DFT results

According to GGA-PBEsol, a nanosheet of Sb6SSe2Te6 (remark: doubtful) has an electron affinity of 4.17 eV.
According to PW91, CsCl-type LiAg in Pm-3m has a calculated band gap of 0.00 eV.
At the GGA-PBE level, In2Cu in Fm-3m, No. 225 shows a density of states within about 0.2 eV of the Fermi level of 0.337 states/eV per atom, a mean Fermi velocity of 12.70 10⁵ m/s, a shear modulus (Hill average) of 27.85 GPa, a Young's modulus (Hill average) of 72.43 GPa, an elastic constant C11 of 97.78 GPa and an elastic constant C12 of 41.79 GPa.
At the PET-MAD-S 1.6+D3(BJ) (machine-learned potential) level, ordered InP0.8Sb0.2 in I-4m2, No. 119 (uniaxial strain ∥ [100]: +1%) shows a volume of 27.1 Å³ per atom.